First-principles data

compound  system  functional  remark  initial-state chemical shift of the In 1s binding energy from its mean in the defect-free film [eV]  In 1s binding energy shift in the initial-state approximation, relative to the same atom without the defect [eV]
amorphous InGaZnO4  In atom (with a share of the trapped electrons; neighbours O at 2.13, 2.16, 2.26, 2.34 and 2.47 Å; nearest metal In at 2.96 Å; 3.86 Å from the defect) at an O vacancy holding one H (charge -1; as H on metal; the missing O was bonded to 3 In; nearest metals In at 1.9 Å, In at 2.0 Å, In at 2.2 Å, Zn at 3.0 Å and In at 3.1 Å)  r2SCAN meta-GGA  not checked against measurements; a learned potential made the glass; it may ionize in a larger cell; metals trap two of the electrons, and in HSE06 such forms are almost never as stable as charge +1; without the cell's charged background, about 0.2 eV higher per unit of positive charge; with the core hole its sign may differ  0.42  -0.08